- a Ga dangling bond (backed by three As) near the interface of HfO2 on GaAs(110), 1.0 Å into the GaAs from interface 1, the upper (110) face of GaAs against HfO2, total charge +1, reaction: Ga-H → bare Ga + H in a nearby bond: HISS (remark: one path at one site in one model; the bonds that change differ from those named; not checked against measurements) energy of the transition state relative to the neutral passivated site alone and a hole at the valence edge of GaAs 1.22 eV, energy of the final state relative to the neutral passivated site alone and a hole at the valence edge of GaAs 0.94 eV